{"compound": "tetragonal Fe4ZrP2", "space_group": "P42/mnm, tetragonal", "method": "DFT-HSE06", "density of states within about 0.4 eV of the Fermi level [states/eV per atom]": 0.356, "spin polarisation near the Fermi level [%]": -32.62, "largest spin moment on one atom [μB]": 2.905}
{"compound": "triclinic NbTa2Hf3C6", "space_group": "P-1, triclinic", "system": "neutral Nb-on-Hf antisite (Nb_Hf) (site 1 of 2), 24-atom cell", "method": "DFT-HSE06", "density of states within about 0.4 eV of the Fermi level [states/eV per atom]": 0.237}
{"compound": "hexagonal ordered Ta0.6Nb0.4N", "space_group": "P-6m2, hexagonal", "method": "DFT-HSE06", "density of states within about 0.4 eV of the Fermi level [states/eV per atom]": 0.031}
{"compound": "tetragonal Ga5PtCa", "space_group": "P4/mmm, tetragonal", "system": "Cd-for-Ga substitution (Cd_Ga) (12-fold site), 1 in 20", "method": "DFT-r2SCAN", "density of states within about 0.4 eV of the Fermi level [states/eV per atom]": 0.286}
{"compound": "Mo3VS5Se3", "space_group": "Pm", "method": "DFT (LDA)", "density of states within about 0.4 eV of the Fermi level [states/eV per atom]": 0.342}
{"compound": "monoclinic PdPt6Ca3B2", "space_group": "C2/m, monoclinic", "system": "neutral vacancy on the B sublattice (V_B), 36-atom cell", "method": "DFT-PBEsol", "density of states within about 0.4 eV of the Fermi level [states/eV per atom]": 0.364}
{"compound": "monoclinic IrV11", "space_group": "C2/m, monoclinic", "system": "neutral vacancy on the vanadium sublattice (v_V) (site 1 of 5), 24-atom cell", "method": "r2SCAN+SOC", "density of states within about 0.4 eV of the Fermi level [states/eV per atom]": 1.239}
{"compound": "tetragonal Al2Mg6Sr", "space_group": "P4/mmm, tetragonal", "system": "neutral vacancy on the Al sublattice (V_Al), 72-atom cell", "method": "r2SCAN+rVV10", "density of states within about 0.4 eV of the Fermi level [states/eV per atom]": 0.412}
{"compound": "triclinic Zr3Hf3CN3", "space_group": "P1, triclinic", "system": "Sn-for-Zr substitution (Sn_Zr) (next to 2 C and 4 N), 1 in 9", "method": "DFT-HSE06", "density of states within about 0.4 eV of the Fermi level [states/eV per atom]": 0.351}
{"compound": "tetragonal Fe2La2GeSi", "space_group": "P4mm, tetragonal", "system": "Al-for-Si substitution (Al_Si), 1 in 4", "method": "r2SCAN+SOC", "density of states within about 0.4 eV of the Fermi level [states/eV per atom]": 0.852}
{"compound": "YCo2AlC", "space_group": "Cmcm", "method": "BEEF-vdW", "density of states within about 0.4 eV of the Fermi level [states/eV per atom]": 0.626}
{"compound": "PdWP2", "space_group": "P63/mmc", "system": "S substituting for P, 1 in 16", "method": "SG4", "density of states within about 0.4 eV of the Fermi level [states/eV per atom]": 0.287}